Task: estimate the PBEsol + Landauer transport result for N at the Σ11 [1-10] symmetric tilt grain boundary with (113) boundary plane in fcc Rh (interstitial solute, areal density 8.35 nm⁻²) (remark: the same calculation in r2SCAN missed its lab check on pure metals' clean boundaries; may not be converged).
Answer: specific resistance added to the clean boundary's 0.314 fΩ m², specific resistance 0.515 fΩ m², mean electron reflection probability 54.7 % and Landauer conductance per area 1.061 ×10¹⁵ S/m²

Task: estimate the r2SCAN + Landauer transport result for B guest atoms at the symmetric (11-22)[1-100] tilt boundary of hcp Ru (interstitial solute, areal density 4.23 nm⁻²) (remark: this method missed its lab check on pure metals' clean boundaries; may not be converged).
Answer: specific resistance added to the clean boundary's 0.014 fΩ m², specific resistance 0.406 fΩ m², mean electron reflection probability 40.5 % and Landauer conductance per area 0.9985 ×10¹⁵ S/m²

Task: estimate the LAK + Landauer transport result for Ru at the Σ11 [1-10] symmetric tilt grain boundary with (113) boundary plane in fcc Cu (substitutional at Cu site, 4.72 solute atoms/nm²) (remark: the same calculation in r2SCAN missed its lab check on pure metals' clean boundaries; the solute hardly binds there; the solute's site lies off the boundary plane; may not be converged).
Answer: specific resistance added to the clean boundary's 0.538 fΩ m², specific resistance 0.605 fΩ m², mean electron reflection probability 40.6 % and Landauer conductance per area 0.6716 ×10¹⁵ S/m²

Task: estimate the r2SCAN + Landauer transport result for the asymmetric Σ17 61.9° (1 -5 5)/(-7 -1 1) GB in fluorite-type CoSi<sub>2</sub> with interstitial O (77 sites prescreened with a machine-learned potential, this one at rank 41 from the most stable, 0.99 solute atoms per square nanometre) (remark: this method missed its lab check on pure metals' clean boundaries; may depend on the cell's size; may not be converged).
Answer: specific resistance added to the clean boundary's 0.36 fΩ m², specific resistance 3.33 fΩ m², mean electron reflection probability (incident from the (1 -5 5) grain) 72.8 %, mean electron reflection probability (incident from the (-7 -1 1) grain) 72.5 % and Landauer conductance per area 0.2181 ×10¹⁵ S/m²